Calculated properties

AlN(10-10) fully covered by NH$_2$ on the top Al sites and H on the top N sites, one per site, reaction N-H* + Hf(NMe2)4 → N-Hf(NMe2)3* + HNMe2 (first ligand exchange), periodic surface cell, 0.93 nm²
functional: transition-state theory on ωB97M-V//r2SCAN+rVV10
remark: r2SCAN+rVV10 missed its lab check on barriers; a higher saddle may lie on the way; crowded by its periodic images
log10 of the rate constant in s⁻¹ from the adsorbed state at 100 °C: 5.0
log10 of the rate constant in s⁻¹ from the adsorbed state at 200 °C: 6.7
log10 of the rate constant in s⁻¹ from the adsorbed state at 300 °C: 7.7
log10 of the rate constant in s⁻¹ from the adsorbed state at 400 °C: 8.5

otherwise chlorine-covered, 2×1-reconstructed (001) surface of silicon, reaction CH3* + H* → CH4(g) (recombinative desorption) at the two atoms of one dimer (Si-CH3 and Si-H), slab area 2.36 nm² per cell
functional: transition-state theory on RPBE//r2SCAN+rVV10
remark: r2SCAN+rVV10 missed its lab check on barriers; the reference surface relaxed to a lower form
log_10 of the elementary rate constant k in s⁻¹ for passage over the barrier at T = 400 °C: -5.8
log_10 of the elementary rate constant k in s⁻¹ for passage over the barrier at T = 600 °C: -1.2
log_10 of the elementary rate constant k in s⁻¹ for passage over the barrier at T = 800 °C: 1.6
log_10 of the elementary rate constant k in s⁻¹ for passage over the barrier at T = 1000 °C: 3.6

clean (110) surface of Mo, reaction ZnEt* → Zn* + Et* (further dissociation; following ZnEt2 → ZnEt* + Et*; the grafted Zn is bonded to three Mo of the surface), periodic surface cell, 1.12 nm²
functional: transition-state theory on RPBE//r2SCAN+rVV10
remark: not checked against measurements
log10 of the rate coefficient for crossing the barrier, in s⁻¹, at 100 °C: 3.8
log10 of the rate coefficient for crossing the barrier, in s⁻¹, at 200 °C: 5.6
log10 of the rate coefficient for crossing the barrier, in s⁻¹, at 300 °C: 6.7
log10 of the rate coefficient for crossing the barrier, in s⁻¹, at 400 °C: 7.5

bare silicon (001) wafer surface, 2×1 reconstructed, reaction SiH3CH3(g) → SiH2CH3* + H* (dissociative adsorption; SiH2CH3 goes to the Ge atom and H to the Si atom) at neighbouring atoms of two dimers in one row (bare Si and bare Ge), periodic surface cell, 2.36 nm²
functional: transition-state theory on HSE06-D3(BJ)//r2SCAN+rVV10
remark: r2SCAN+rVV10 missed its lab check on barriers; a state with two lone dangling bonds may have a lower, spin-polarized form
log10 of the rate constant in s⁻¹ from the adsorbed state at 800 °C: 9.4
log10 of the rate constant in s⁻¹ from the adsorbed state at 1000 °C: 9.8

hydrogen-terminated germanium (110) with one Ge-H bond per top-layer atom, etch step (*Ge)(*GeH)2GeH + H2O(g) + NH3(g) → (*Ge)(*GeH)2Ge(OH) + H2(g) + NH3(g) (H2O replacing H, with NH3 as the proton's relay), supercell cross-section 1.36 nm²
functional: transition-state theory on HSE06-D3(BJ)//r2SCAN+rVV10 with a ωB97M-V cluster correction
remark: r2SCAN+rVV10 missed its lab check on barriers
log10 of the rate constant in s⁻¹ for reaction from the adsorbed state at 25 °C: -19.4
log10 of the rate constant in s⁻¹ for reaction from the adsorbed state at 250 °C: -6.9
log10 of the rate constant in s⁻¹ for reaction from the adsorbed state at 600 °C: -0.3

hydroxylated α-cristobalite SiO$_2$(101) (4.9 OH/nm², single silanols), etch step (*O)3SiF + HF(g) + iPrOH(g) → (*O)2SiF2 + *OH + CH3(CH(CH3)(OH))(g) (HF breaking the Si-O back bond, with iPrOH as the proton's relay), supercell cross-section 1.63 nm²
functional: transition-state theory on RPBE//r2SCAN+rVV10
remark: r2SCAN+rVV10 missed its lab check on barriers; a higher saddle may lie on the way; a lower path may exist; the products lie above the transition state
log10 of the rate constant in s⁻¹ for reaction from the adsorbed state at 25 °C: -20.1
log10 of the rate constant in s⁻¹ for reaction from the adsorbed state at 250 °C: -6.4
log10 of the rate constant in s⁻¹ for reaction from the adsorbed state at 600 °C: 0.9

β-Si$_3$N$_4$(0001) bearing 6.0 NH$_2$ groups and 6.0 NH groups per nm², reaction N-GaEt2* + NH3 → N-GaEt(NH2)* + C2H6 (co-reactant's ligand exchange; following N-H* + GaEt3 → N-GaEt2* + C2H6; the grafted Ga is bonded to one N and one NH2 of the surface), periodic surface cell, 1.50 nm²
functional: transition-state theory on HSE06-D3(BJ)//r2SCAN+rVV10
remark: r2SCAN+rVV10 missed its lab check on barriers
log10 of the rate constant in s⁻¹ from the adsorbed state at 300 °C: 0.1
log10 of the rate constant in s⁻¹ from the adsorbed state at 400 °C: 2.1

hydroxylated monoclinic HfO2(-111), with 2.3 terminal OH and 2.3 bridging OH per nm², reaction (O)2Hf(NMe2)2* + H2O → (O)2Hf(NMe2)(OH)* + HNMe2 (co-reactant's ligand exchange; following O-H* + Hf(NMe2)4 → O-Hf(NMe2)3* + HNMe2 and then O-H* + O-Hf(NMe2)3* → (O)2Hf(NMe2)2* + HNMe2; the grafted Hf is bonded to four O of the surface), 1.31 nm² cell
functional: transition-state theory on ωB97M-V//r2SCAN+rVV10
remark: r2SCAN+rVV10 missed its lab check on barriers; the barrier may be largely the molecule's release from another site; the products lie above the transition state
log10 of the rate constant in s⁻¹ from the adsorbed state at 100 °C: 1.4
log10 of the rate constant in s⁻¹ from the adsorbed state at 200 °C: 3.9
log10 of the rate constant in s⁻¹ from the adsorbed state at 300 °C: 5.4
log10 of the rate constant in s⁻¹ from the adsorbed state at 400 °C: 6.6

biaxially strained (+3.0%) clean Si(001)-(2×1), reaction C (adatom) + Si (top layer) → C (top layer) + Si (adatom) (an adatom's exchange into the top layer), periodic surface cell, 2.51 nm²
functional: transition-state theory on HSE06-D3(BJ)//r2SCAN+rVV10
remark: not checked against measurements; a bare dimer is flat rather than buckled in some state; on this stretched face a flat dimer may be lower
log10 of the rate coefficient for crossing the barrier, in s⁻¹, at 400 °C: 6.1
log10 of the rate coefficient for crossing the barrier, in s⁻¹, at 600 °C: 7.7
log10 of the rate coefficient for crossing the barrier, in s⁻¹, at 800 °C: 8.7
log10 of the rate coefficient for crossing the barrier, in s⁻¹, at 1000 °C: 9.4

α-Al$_2$O$_3$(0001), hydroxylated, 15.3 bridging OH groups/nm², reaction O-H* + O-GaMe2* → (O)2GaMe* + CH4 (later ligand exchange; following O-H* + GaMe3 → O-GaMe2* + CH4; the grafted Ga is bonded to one O and one OH of the surface), periodic surface cell, 1.37 nm²
functional: transition-state theory on HSE06-D3(BJ)//r2SCAN+rVV10
remark: r2SCAN+rVV10 missed its lab check on barriers
log10 of the rate coefficient for crossing the barrier, in s⁻¹, at 100 °C: -3.7
log10 of the rate coefficient for crossing the barrier, in s⁻¹, at 200 °C: -0.1
log10 of the rate coefficient for crossing the barrier, in s⁻¹, at 300 °C: 2.2
log10 of the rate coefficient for crossing the barrier, in s⁻¹, at 400 °C: 3.9

GaP(001) 2×2 surface under H coverage, reaction Mg(C5H5)2(g) + H* → MgC5H5* + C5H6(g) (exchange with a surface group; the molecule's C atom bonds to the surface group's H atom, and the rest of the molecule stays on the surface) at a surface P atom, one H per dimer, 1.18 nm² cell
functional: transition-state theory on rev-vdW-DF2//r2SCAN+rVV10
remark: not checked against measurements
log10 of the rate constant in s⁻¹ from the adsorbed state at 400 °C: 6.1
log10 of the rate constant in s⁻¹ from the adsorbed state at 550 °C: 7.4
log10 of the rate constant in s⁻¹ from the adsorbed state at 700 °C: 8.2

Si(001) 2×1 surface, H-terminated away from the reaction site, with one P atom immediately beneath the site, reaction SiH2Cl2(g) → SiH2Cl* + Cl* (dissociative adsorption) at the two atoms of one dimer (bare Si and bare Si), periodic surface cell, 2.36 nm²
functional: transition-state theory on HSE06-D3(BJ)//r2SCAN+rVV10
remark: r2SCAN+rVV10 missed its lab check on barriers; a lower path may exist; its electronic state is in doubt
log10 of the rate constant in s⁻¹ from the adsorbed state at 800 °C: 10.8
log10 of the rate constant in s⁻¹ from the adsorbed state at 1000 °C: 10.9

otherwise adsorbate-free Si$_{0.75}$Ge$_{0.25}$(001) 2×1 surface, epitaxially strained to Si (−1.0%), reaction H* + H* → H2(g) (recombinative desorption) at the two atoms of one dimer (Si-H and Si-H), periodic surface cell, 2.36 nm²
functional: transition-state theory on rev-vdW-DF2//r2SCAN+rVV10
remark: r2SCAN+rVV10 missed its lab check on barriers; one random arrangement of the alloy
log10 of the rate coefficient for crossing the barrier, in s⁻¹, at 400 °C: -3.2
log10 of the rate coefficient for crossing the barrier, in s⁻¹, at 600 °C: 0.7
log10 of the rate coefficient for crossing the barrier, in s⁻¹, at 800 °C: 3.1
log10 of the rate coefficient for crossing the barrier, in s⁻¹, at 1000 °C: 4.7